Computed values

Compound	Space group	Case	Method	Substitution energy [eV]
A15 SnNb3	Pm-3n, No. 223	cobalt incorporated on the niobium sublattice (Co_Nb), substitution level 1/24	PBEsol	0.3